TaNbV₃Al in R3m, No. 160
functional: r2SCAN
density: 8.295 g/cm³
mean distance to the nearest neighbour: 2.618 Å
mean distance from Nb to its 16 nearest neighbours: 2.995 Å
mean distance from Ta to its 16 nearest neighbours: 2.994 Å

YScGa₂N₄ in P4/mmm, No. 123
functional: PET-OMat-S (machine-learned potential)
volume: 12 Å³/atom

TlMgBiBr₆ in P312, No. 149
functional: AM05
remark: without LO-TO splitting
highest zone-center phonon: 252 cm-1

MnPtO4 in P-1
functional: optB88-vdW+U
largest spin moment on one atom: 3.221 μB

V4CrFe in P4/mmm, +2% biaxial strain in the (001) plane
functional: BEEF-vdW
lowest optical phonon at the zone centre (negative if imaginary): 112.5 cm⁻¹

Ag₂CdGeTe₄ in I-42m, No. 121
functional: HSE06
formation energy: -0.3 eV/atom

Zr₄AlC₂As in P-6m2, No. 187, at the lattice parameters of Zr₄SnC₂As
functional: SG4
density of states within about 0.2 eV of the Fermi level: 0.501 states/eV per atom

Sc2PtAg in P4/mmm
functional: MS2
remark: doubtful: it includes the strain energy of another functional's geometry
formation energy: -0.8 eV/atom

Sn₂SeTe in Pmmn, No. 59
functional: r2SCAN
volume: 30 Å³/atom

Ti₂Mo₂Cu in I4/mmm, No. 139
functional: PET-OMat-S (machine-learned potential)
shear modulus (Hill average): 64.85 GPa
Young's modulus (Hill average): 171.4 GPa
elastic constant C11: 261.8 GPa
elastic constant C12: 127.4 GPa
elastic constant C13: 119.6 GPa
elastic constant C33: 199.7 GPa

CdMg₂Se₃ in Immm, No. 71
functional: PBEsol
formation energy: -1.0 eV/atom

BaB₂SiS₆ in P1, No. 1
functional: MACE-MPA-0 (machine-learned potential)
volume: 20 Å³/atom

ZnCdGa₄O₈ in F-43m, No. 216
functional: PET-OMat-S (machine-learned potential)
mean lattice thermal conductivity at 300 K: 7.942 W/(m K)
mean lattice thermal conductivity at 300 K with a single isotope of each element: 8.021 W/(m K)

Cd₄SO₃ in P-43m, No. 215
functional: HSE06
remark: doubtful: it includes the strain energy of another functional's geometry
energy of mixing from CdS and CdO in the F-43m structure: 50.94 meV/atom

W₂TiCr₃ in Amm2, No. 38
functional: HSE06
density of states within about 0.2 eV of the Fermi level: 0.403 states/eV per atom

Sr₂CaPbTe₄ in P2/m, No. 10
functional: HSE06
remark: doubtful
electron effective mass: 0.38 m_e

BaLaCd₂Sn₂ in P-3m1, No. 164
functional: PBEsol
lowest optical phonon at the zone centre (negative if imaginary): 33.12 cm⁻¹
resistivity from phonons at 300 K (in the basal plane): 61.00 μΩ cm
resistivity from phonons at 300 K (along c): 475.0 μΩ cm
electron-phonon coupling constant λ: 0.597
electrons' mean free path at 300 K: 3.349 nm

Rb₅H₄Cl in Immm, No. 71
functional: PBEsol
formation energy: -0.5 eV/atom

IrWO₄ in I4₁md, No. 109
functional: PBEsol
volume: 11 Å³/atom

PdCoO₂ delafossite
functional: PBEsol
volume: 10 Å³/atom

SnGeSeTe in Pmc2₁, No. 26
functional: r2SCAN+rVV10
lowest optical phonon at the zone centre (negative if imaginary): 30.25 cm⁻¹

Ag₂InGaO₄ in P-3m1, No. 164
functional: r2SCANh
calculated band gap: 1.6 eV

Bi₂SSe₂ in R-3m, No. 166
functional: HSE06+D3
calculated band gap: 0.9 eV

MnP-type iridium monosilicide
functional: PBEsol
remark: without LO-TO splitting
highest zone-center phonon: 436 cm-1

Ag2CdSiSe3Te in Cm, +1.5% biaxial strain in the (100) plane
functional: PBEsol
volume: 27 Å³/atom

Mg2PtCu in Fm-3m
functional: EAM (force field)
remark: without LO-TO splitting
highest zone-center phonon: 293 cm-1

SnGe in P6₃mc, No. 186
functional: PBEsol
volume: 29 Å³/atom

Al₄Sb₃As in P-43m, No. 215
functional: LC-ωPBE
remark: doubtful: the k-points may have missed a band edge, or a crossing of bands
calculated band gap: 5.6 eV

FrCsAgInCl₆ in F-43m, No. 216
functional: WC
electron effective mass: 0.26 m_e

Hf₂Se₃Te in Cm, No. 8, 2 GPa
functional: r2SCAN+D3(BJ)
remark: without LO-TO splitting
highest zone-center phonon: 219 cm-1

ZrPtCoAl in F-43m, No. 216
functional: rev-vdW-DF2
remark: not the ground state
magnetic moment: 0.3 μB/atom

V₂Al in Cmcm, No. 63, +1% isotropic strain within the (010) plane
functional: r2SCAN+D3(BJ)-ATM
volume: 14 Å³/atom